| Compound | Symmetry | Case | Method | Remark | Result |
|---|---|---|---|---|---|
| CsBH4 | F-43m | (110) surface, 12.8 Å film | DFT (LDA) | - | VBM depth below vacuum 6.12 eV |
| WMoSe4 | P-6m2 | neutral Mo interstitial, 24-atom cell | MS1 | doubtful: the moment doesn't fit the electron count, so bands are partly filled on this k-mesh | cell spin magnetic moment 0.822 μB; maximum spin magnetic moment on a single atom 0.443 μB |
| WFr2Br6 | Fm-3m | - | r²SCAN+rVV10 | - | near-Fermi-level density of states (DOS, window half-width ≈ 0.2 eV) 1.322 states/eV per atom |
| orthorhombic germanium(II) sulfide | - | ultrathin sheet, 1-layer-thick film | r²SCAN+rVV10 | - | cleavage energy Ecl 0.47 J m-2 |
| GaCd2LiTe4 | I-42m | - | DFT-PBEsol | - | Hill-averaged shear modulus GH 13.52 GPa; isotropic Young's modulus in the Voigt–Reuss–Hill (VRH) scheme 35.94 GPa; elastic constant C11 46.89 GPa; elastic constant C12 27.83 GPa; elastic constant C13 30.21 GPa; elastic constant C33 46.22 GPa |
| CuSiAsS (11-20) surface | R3m | thickness t = 3.8 Å | DFT-PBEsol | - | surface energy 0.54 J m-2 |
| Hf5Se6Te4 | Cm | sheet, 1 layer | DFT (LDA) | - | near-Fermi-level density of states (DOS, window half-width ≈ 0.2 eV) 0.157 states/eV per atom |
| monoclinic indium digermanate | - | Cu incorporated on the In sublattice (Cu(In)), 1 out of 6 | DFT-HSE06 | - | lattice parameter a 6.583 angstrom; unit cell dimension b 8.759 angstrom; c lattice constant 4.916 angstrom; average distance from the impurity site to the 6 nearest atoms 2.011 angstrom; volumetric strain based on volume per atom -2.907 % |
| YSc3In2N6 | P-3m1 | Pb substituting for In, 1 in 8 | PET-MAD-S 1.6+D3(BJ) (machine-learned potential) | - | energy of substitution 2.16 eV |
| C14N2H6SeS | P1 | - | r²SCAN+D3(BJ) | - | average electron effective mass 0.44 m_e |
| SiSb4Te7 | P-3m1 | - | r²SCAN+rVV10 | - | lattice parameter a 4.244 angstrom; c lattice constant 24.13 angstrom |
| HgMnRb2Cl6 | Fm-3m | - | r²SCAN+rVV10 | not the ground state | formation enthalpy -1.71 eV/atom |
| AgCuFe2O4 | P-6m2 | Cd substituting for Ag, 1 in 4 | DFT-r2SCAN | - | cell spin magnetic moment 39 μB; maximum spin magnetic moment on a single atom 4.034 μB |
| Zn4SeTe3 | P-43m | Sb incorporated on the Zn sublattice (Sb(Zn)), 1 out of 16 | DFT-HSE06 | doubtful: the run may have ended in a false, metastable or unconverged electronic or spin state | calculated max. energy gap near EF 1.268 eV; calculated occupied-unoccupied gap 0.000 eV |
| CoIrCaSi2 | I-4m2 | - | DFT-r2SCAN | - | volume 15.8 Å³ per atom |
| SnPbSSe | R-3m | - | DFT-r2SCAN | - | calculated occupied-unoccupied gap 0.092 eV |